DFT results

r²SCAN gives NaSc2O2N in P-3m1, No. 164 a density of 3.80 g/cm³, an energy above competing phases of 2 meV/atom and a cohesive energy of 6.07 eV/atom.
r²SCAN predicts that potassium carbonate in C2/c, No. 15 has a calculated band gap of 3.63 eV.